DFT results

[HSE06+D3(BJ)] trigonal ZrVI₆ in P-31m (remark: not the ground state): maximum local spin moment = 2.587 μ_B
[HISS+SOC] Ba3Lu2O6 in I4/mmm, (101) surface, 8.4 Å film: calculated smallest valence-to-conduction band gap at the same k-point = 4.461 eV
[PBEsol] InAl2P2As in Cm, neutral Al vacancy (next to 2 As and 2 P), 36-atom cell (remark: doubtful: the moment doesn't fit the electron count, so bands are partly filled on this k-mesh): net spin magnetic moment per cell = 0.675 μ_B, maximum local spin moment = 0.097 μ_B
[PET-OMat-S (machine-learned potential)] rhombohedral Cd₂Zn₅S₅Se₂ in R3m: K0 = 59 GPa
[r²SCAN] Rh2Pd7 in P-31m, neutral Rh-on-Pd antisite (next to 6 Pd and 6 Rh), 27-atom cell: density of states N(E) averaged over approximately EF ± 0.4 eV = 1.690 states/eV per atom
[r²SCAN] Y8P3Se4S in R-3m, Sc substituting for Y (next to 2 P, 1 S and 3 Se), 1 in 16: lattice parameter along the a axis = 7.996 Å, unit-cell parameter c = 19.97 Å, average distance from the dopant site to its 6 nearest neighbors = 2.788 Å, change in cell volume per atom = -0.901 %
[MACE-MPA-0 (machine-learned potential)] cubic ZrIrCuAl in F-43m, neutral Al-on-Zr antisite (AlZr), 32-atom host supercell, chemical potentials taken from the elemental phases: ΔEf = 0.09 eV
[PBEsol] tetragonal Zr₂AgSe₄ in I4₁/amd, Ti atom occupying a Zr lattice site (TiZr), sublattice concentration 1/8: ΔE_sub = 0.66 eV
[r²SCAN] Zn2Ga2N2SO in Pm: atomic volume = 13.4 Å^3/atom
[PBEsol] M-type GdTaO4 in C2/c, V substituting for Ta, 1 in 4: lattice parameter along the a axis = 7.025 Å, length of lattice vector b = 11.05 Å, unit-cell parameter c = 5.037 Å, average distance from the dopant site to its 4 nearest neighbors = 1.749 Å, change in cell volume per atom = -0.751 %
[r²SCAN] MoN in P3m1, In substituting for Mo, 1 in 18: lattice parameter along the a axis = 2.873 Å, unit-cell parameter c = 2.862 Å, average distance from the dopant site to its 6 nearest neighbors = 2.302 Å, change in cell volume per atom = 1.574 %
[PBEsol] monoclinic RbAgS₃ in C2/c (remark: without LO-TO splitting): highest Γ-point phonon frequency = 407 cm^-1
[HISS+SOC] orthorhombic BaS₃(100) in Aea2, 10.3 Å thick film: E_vac − E_CBM = 2.60 eV
[r²SCAN+rVV10] tetragonal CaNi₄Sb₂(100) in I4/mcm, 7.6 Å thick film: density of states N(E) averaged over approximately EF ± 0.2 eV = 0.769 states/eV per atom
[PBEsol] rhombohedral ordered In₀.₆Ga₀.₄As₀.₈Sb₀.₂(11-20) in R3m, 4.2 Å thick film: E_vac − E_CBM = 3.74 eV
[PBEsol] triclinic Au₂Cu₁₃ in P-1: atomic volume = 12.2 Å^3/atom
[HSE12s] monoclinic Cu₂HgGeSSe₃(010) in Cm, 16.1 Å thick film: E_vac − E_CBM = 4.86 eV
[PBEsol] MgV2O4 in P3m1, Sn substituting for V (site 6 of 6), 1 in 12: density of states N(E) averaged over approximately EF ± 0.4 eV = 0.563 states/eV per atom, spin polarisation of the electronic states near the Fermi level = 68.33 %, net spin magnetic moment per cell = 20.05 μ_B, maximum local spin moment = 1.490 μ_B
[LDA] Ca6S2OCl6 in P-31m: calculated Eg = 3.58 eV
[r²SCAN+D4] trigonal MgCd₅S₆ in P3m1, neutral Cd monovacancy (VCd) (site 3 of 5), 48-atom host supercell, chemical potentials taken from the elemental phases: ΔEf = 4.64 eV
[HSE06] cubic TiPtCuAl in F-43m, neutral Ti-on-Pt antisite (TiPt), periodic cell with 32 atoms: density of states N(E) averaged over approximately EF ± 0.4 eV = 0.498 states/eV per atom
[BEEF-vdW] monoclinic Ba₂Ag₂Al₂GaSn₃ in C2: calculated Eg = 0.00 eV
[PBEsol] trigonal SrLaIr in P3m1: density of states N(E) averaged over approximately EF ± 0.4 eV = 0.513 states/eV per atom
[HSEsol] rhombohedral Hf₂Te₃ in R-3: density of states N(E) averaged over approximately EF ± 0.4 eV = 0.363 states/eV per atom
[r²SCAN] cubic Rb₂NaAlH₆ in Fm-3m: lattice parameter along the a axis = 8.273 Å
[PBEsol] monoclinic Sc₈RuCu₂ in C2/m: ΔHf = -0.25 eV per atom
[PBEsol] Nb6MnRh in Pm-3: density of states N(E) averaged over approximately EF ± 0.4 eV = 0.924 states/eV per atom
[HSE12] SrCdAsI in R-3m, sheet, 1 layer: calculated Eg = 1.69 eV
[r²SCAN] BaIn4Ga3 in P4/mmm: lattice parameter along the a axis = 4.976 Å, unit-cell parameter c = 8.296 Å
[OFR2] tetragonal Ni₂AuZn in P4/mmm, neutral Zn-on-Au antisite (ZnAu), periodic cell with 32 atoms: density of states N(E) averaged over approximately EF ± 0.4 eV = 0.948 states/eV per atom, spin polarisation of the electronic states near the Fermi level = -26.62 %, net spin magnetic moment per cell = 3.565 μ_B, maximum local spin moment = 0.252 μ_B
[r²SCAN+D3(BJ)-ATM] Ba2In3Ga4Sn in C222, Zn substituting for Ga (site 2 of 3), 1 in 12 (remark: doubtful: it includes the strain energy of another functional's geometry): ΔE_sub = 0.17 eV
[HISS] HfPdCu in I4mm: calculated Eg = 0.00 eV